DFT results

formula & space group & theory & theoretical energy gap [eV] \\
\hline
Mg$_2$NiO$_3$ & P$\bar{3}$m1, trigonal & PBEsol+DMFT & 5.5 \\